Calculated properties

BEEF-vdW on rev-vdW-DF2 geometries predicts that an ordered monolayer of the alcohol C12H26O (R-OH → RO* + H*, R = dodecyl, H* on a surface anion) on bare rutile SnO₂(110) (4.66 molecules per square nanometre, with 2 in the computational cell) (remark: this kind of calculation missed its lab check; sensitive to the slab's thickness; such changes were mostly too negative; protons moved, so the layer isn't quite the equation's product) has a change in work function on coating (the step in the vacuum level, with no band bending) of -2.08 eV.

RPBE predicts that an isolated Cu adatom on one Ru layer pseudomorphic with W(110) (remark: the same calculation in r2SCAN+rVV10 missed its lab check on metal adatoms; the clean slab's structure differs between functionals; the added element's arrangement is assumed) has an adsorption energy from the free atom (negative if bound) of -2.688 eV.

r2SCAN+rVV10//rev-vdW-DF2 predicts that cleavage of SiH₃Cl* into SiH₃* + Cl* on a tetragonal MoSi₂(112) slab terminated by Si and pre-covered by 4.0 N(CH₃)₂ per nm² (A = 1.24 nm²) (remark: not checked against measurements; an adsorbed state may be short-lived) has a reaction energy (each species adsorbed separately) of -0.62 eV.

r2SCAN with semicore states gives an O atom (bonded to 2 In and 1 Ga at 1.81 to 2.17 Å) in amorphous InGaZnO4 (cooled at 3 K/ps) (defect-free, quenched sample 6) (remark: such values missed their lab check; a learned potential made the glass) a quadrupole coupling C_Q of ¹⁷O of 4.02 MHz.

r2SCAN+rVV10 predicts that the reaction O-Zr(NEtMe)3* + H2O + H2O → O-Zr(NEtMe)2(OH)* + HNEtMe + H2O (co-reactant's ligand exchange; following O-H* + Zr(NEtMe)4 → O-Zr(NEtMe)3* + HNEtMe; the grafted Zr is bonded to one O and one OH of the surface) on α-cristobalite SiO₂(101) slab with 4.9 single Si–OH groups per square nanometer of surface (simulation cell of area 1.63 nm²) has a highest occupied level of the slab (before the step, relative to vacuum) of -4.76 eV and a lowest unoccupied level of the slab (before the step, relative to vacuum) of -1.18 eV.

DFT (PBEsol) predicts that the band of the scissor of NH2 bonded to two Hf (one mode per cell) at the reacting site after the step N-H* + MoO2Cl2 → N-MoO2Cl* + HCl on aminated monoclinic HfO2(001), with 3.8 bridging NH2 and 3.8 bridging OH per nm² (1.1 nm² cell) (remark: not checked against measurements; the product may have lower forms) has an infrared intensity (per cell, field normal to the surface) of 12 km/mol.

LC-ωPBE-D3(BJ)/SMD//B3LYP-D4 predicts that splitting of Si(CH₃)₂(OH)–OSi(OH)₃ (a cluster mimicking low-k organosilica) at the Si–O bond by H₃PO₄ and H₃O⁺ acting together in water (microsolvated by 3 additional waters, 1 M etchant with its components preassociated, direct no-adduct channel other than the lowest identified) (remark: this method missed its lab check) has a Gibbs energy barrier at 25 °C (largest rise from the reactants or any minimum reached first) of 100.4 kJ/mol.

r2SCAN+rVV10 on rev-vdW-DF2 geometries predicts that an ordered monolayer of the alkyne C6H10 (R-C≡CH → RCC* + ½ H2, R = butyl) on bare (111)-oriented iridium surface (5.24 molecules per square nanometre, with 1 in the computational cell) (remark: this kind of calculation missed its lab check; such changes were mostly too negative) has a change in work function on coating of -2.66 eV.